Calculated properties

Task: estimate the r²SCAN ΔSCF result for an O atom (neighbours Zn at 1.93 Å (which has 4 O), In at 2.05 Å (4 O), In at 2.21 Å (5 O), In at 2.59 Å (5 O); 3.42 Å from the defect) at an O vacancy holding one H (charge +1; as H on metal; the missing O was bonded to 2 In and 1 Ga; nearest metals In at 2.1 Å, In at 2.2 Å, Ga at 2.9 Å, Zn at 3.8 Å and Zn at 4.1 Å) in underdense amorphous InGaZnO4 of density 5.53 g/cm³ (remark: not checked against measurements; a learned potential made the glass; without the cell's charged background, about 0.2 eV higher per unit of positive charge).
Answer: core-electron binding energy shift ΔCEBE of O 1s from the O mean in the defect-free film -0.36 eV